Simulation summary

Within r2SCAN meta-GGA, intermetallic Sr3Ru4Ga4 [I-43m] is found to have an absorption of a small sphere in water (400 to 700 nm) of 24 μm²/μm³ and an absorption of a small sphere in water (700 to 1350 nm) of 4.6 μm²/μm³.
intermetallic ZrRh6Al5 [Cmmm] was studied in r2SCAN meta-GGA, where its absorption of a small sphere in water (400 to 700 nm) equals 14 μm²/μm³ and its absorption of a small sphere in water (700 to 1350 nm) equals 5.9 μm²/μm³.
Sc2PtGa3 [P3m1] was studied in r2SCAN meta-GGA, where its absorption of a small sphere in water (400 to 700 nm) equals 12 μm²/μm³ and its absorption of a small sphere in water (700 to 1350 nm) equals 4.2 μm²/μm³.
Within r2SCAN meta-GGA, intermetallic Y2PtGa3 [Fmmm] is found to have an absorption of a small sphere in water (400 to 700 nm) of 19 μm²/μm³ and an absorption of a small sphere in water (700 to 1350 nm) of 6.2 μm²/μm³.
HfZr6In5 [P2/m] was studied in r2SCAN meta-GGA, where its absorption of a small sphere in water (400 to 700 nm) equals 15 μm²/μm³ and its absorption of a small sphere in water (700 to 1350 nm) equals 5.5 μm²/μm³.
Chevrel-phase Mo6NdSe8 was studied in r2SCAN meta-GGA, where its absorption of a small sphere in water (400 to 700 nm) equals 6.7 μm²/μm³ and its absorption of a small sphere in water (700 to 1350 nm) equals 1.4 μm²/μm³.
NbFe4P2 (niobium iron phosphide) [P42/mnm] was studied in r2SCAN meta-GGA, where its absorption of a small sphere in water (400 to 700 nm) equals 13 μm²/μm³ and its absorption of a small sphere in water (700 to 1350 nm) equals 4.7 μm²/μm³.
Within r2SCAN meta-GGA, Mg6Pd5Au [Cmmm] is found to have an absorption of a small sphere in water (400 to 700 nm) of 30 μm²/μm³ and an absorption of a small sphere in water (700 to 1350 nm) of 1.8 μm²/μm³.